Compound; Space group; System; Method; Remark; Result
AlAsSeZn(11-20) slab; #160; -; the study of adsorption in HSE06+D4 (starting from r2SCAN's structures); -; "adsorption energy of O by HSE06+D4 0.21 eV; adsorption energy of S by HSE06+D4 -0.20 eV; adsorption energy of O less that of S by HSE06+D4 0.407 eV"
Cu2HgSnTe3Se; Cm; (001) surface; the study of adsorption in HSE06+D4 (starting from r2SCAN+rVV10's structures); on one of two sides that nearly tie; "adsorption energy of O by HSE06+D4 1.81 eV; adsorption energy of S by HSE06+D4 0.71 eV; adsorption energy of O less that of S by HSE06+D4 1.101 eV"
BeCu2SnTe4(112) slab; #121; -; the study of adsorption in HSE06+D4 (starting from r2SCAN+rVV10's structures); on one of two sides that nearly tie; "adsorption energy of O by HSE06+D4 0.75 eV; adsorption energy of O less that of S by HSE06+D4 0.616 eV"
B6C2La3N(001) slab; #12; -; the study of adsorption in HSE06+D4 (starting from r2SCAN's structures); -; adsorption energy of O by HSE06+D4 -2.046 eV
zincblende SZn(110) slab; -; -; the study of adsorption in HSE06+D4 (starting from r2SCAN's structures); -; "adsorption energy of O by HSE06+D4 2.50 eV; adsorption energy of S by HSE06+D4 0.83 eV; adsorption energy of O less that of S by HSE06+D4 1.664 eV"
B3ScW(131) slab; #63; -; the study of adsorption in HSE06+D4 (starting from r2SCAN's structures); -; adsorption energy of O by HSE06+D4 -2.53 eV
B2TaW(111) slab; #38; -; the study of adsorption in HSE06+D4 (starting from r2SCAN's structures); -; adsorption energy of O by HSE06+D4 -1.10 eV
SiW(110) slab; #129; -; the study of adsorption in HSE06+D4 (starting from r2SCAN's structures); -; adsorption energy of O by HSE06+D4 -0.866 eV
Ge2SeTe2(150) slab; #36; -; the study of adsorption in HSE06+D4 (starting from r2SCAN+rVV10's structures); -; "adsorption energy of O by HSE06+D4 1.15 eV; adsorption energy of S by HSE06+D4 0.05 eV; adsorption energy of O less that of S by HSE06+D4 1.092 eV"
TiPt2; Immm; (110) surface; the study of adsorption in HSE06+D4 (starting from r2SCAN's structures); -; adsorption energy of O by HSE06+D4 -0.21 eV
HfWSi; Pnma; (112) surface; the study of adsorption in HSE06+D4 (starting from r2SCAN's structures); -; adsorption energy of O by HSE06+D4 -2.557 eV
Mg3ZnTe4; P-43m; (100) surface; the study of adsorption in HSE06+D4 (starting from r2SCAN+rVV10's structures); -; "adsorption energy of O by HSE06+D4 0.83 eV; adsorption energy of S by HSE06+D4 0.14 eV; adsorption energy of O less that of S by HSE06+D4 0.692 eV"